With DFT (r2SCAN), we obtain for a Ga atom (bonded to 4 O; 3.66 Å from the defect) at an O vacancy holding one H (charge +1; as H on metal; the missing O was bonded to 3 Ga; nearest metals Ga at 1.9 Å, Ga at 2.2 Å, Ga at 2.3 Å, Ga at 3.3 Å and Ga at 3.7 Å) in glassy Ga2O3 (remark: such values missed their lab check; a learned potential made the glass; the sign means little, as η is near 1) a quadrupole coupling C_Q of ⁷¹Ga of 16.9 MHz and a field-gradient asymmetry η of 0.95.

Calculations on a Ga atom (bonded to 4 O; 3.88 Å from the defect) at an O vacancy (charge +2; the missing O was bonded to 1 Ga and 2 Zn; nearest metals Ga at 2.5 Å, Zn at 2.8 Å, Zn at 2.9 Å, In at 3.0 Å and Ga at 3.7 Å) in reduced-density amorphous InGaZnO4 (ρ = 4.75 g cm⁻³) with HSE06 on r²SCAN geometries (remark: such values missed their lab check; a learned potential made the glass; the sign means little, as η is near 1) yield a quadrupole coupling C_Q of ⁷¹Ga of -9.8 MHz.

With HSE06 on r²SCAN geometries, we obtain for a Ga atom (bonded to 4 O; 2.75 Å from the defect) at interstitial H (charge -1; as a hydroxyl; nearest metals Ga at 2.4 Å, Zn at 2.5 Å, Zn at 2.5 Å, In at 2.6 Å and Ga at 2.8 Å) in amorphous In-Ga-Zn oxide (In:Ga:Zn = 1:2:1) (remark: such values missed their lab check; a learned potential made the glass; metals trap two of the electrons, and in HSE06 such forms are almost never as stable as charge +1) a quadrupole coupling C_Q of ⁷¹Ga of 27.5 MHz.

With DFT (r2SCAN), we obtain for a Ga atom (bonded to 4 O; 3.00 Å from the defect) at interstitial H (charge +1; as a hydroxyl; nearest metals Ga at 2.4 Å, In at 2.7 Å, In at 2.7 Å, Ga at 3.0 Å and Zn at 3.3 Å) in amorphous oxide with a metal composition of In:Ga:Zn = 1:3:2 (remark: such values missed their lab check; a learned potential made the glass) a quadrupole coupling C_Q of ⁷¹Ga of -7.2 MHz and a field-gradient asymmetry η of 0.87.

Calculations on a Ga atom (bonded to 4 O; 3.85 Å from the defect) at an O vacancy (charge 0; the missing O was bonded to 1 In and 3 Zn; nearest metals Zn at 1.5 Å, Zn at 1.7 Å, In at 1.9 Å, Zn at 2.5 Å and Zn at 3.6 Å) in amorphous oxide with a metal composition of In:Ga:Zn = 1:1:4 with LAK on r²SCAN geometries (remark: such values missed their lab check; a learned potential made the glass) yield a quadrupole coupling C_Q of ⁷¹Ga of -16.2 MHz.